Calculated properties

We ran transition-state theory on rev-vdW-DF2//r2SCAN+rVV10 on the reaction [C8H17S]* + Ru(tmm)(CO)3 → [C8H17S]Ru(tmm)(CO)2* + CO (Ru(tmm)(CO)3 = tricarbonyl(trimethylenemethane)ruthenium) at a full inhibitor layer of 1-octanethiol (bound by OctSH → C8H17S* + ½ H2; 6.1 per nm²), less one molecule per cell, on pristine Cu(111) (1.48 nm² cell, gas at 10 Pa) (remark: not checked against measurements; a structure isn't fully relaxed; from a constrained structure, not a true saddle; other bonds change too; the final products' energy is unknown; with estimated vibrations) and found that its log10 of the net rate per site in s⁻¹, ignoring competing reactions (150 °C) is -35.8, its log10 of the net rate per site in s⁻¹, ignoring competing reactions (250 °C) is -29.1 and its log10 of the net rate per site in s⁻¹, ignoring competing reactions (350 °C) is -24.5.
When a surface Al atom (bonded to 6 Ni and 2 Al, and to N of the adsorbate; 0.4 Å above the adsorbate-free surface's top heavy atom; one of 2 alike) beside intact adsorbed Hf(NMe2)4 on bare (110) face of NiAl (coverage 1.08 per nm²) is calculated with r2SCAN+rVV10, the shortest bond length Al-Ni is 2.52 Å, the longest bond length Al-Ni is 2.84 Å, the shortest bond length Al-Al is 2.88 Å, the longest bond length Al-Al is 2.91 Å and the bond length Al-N (to the adsorbate) is 1.99 Å.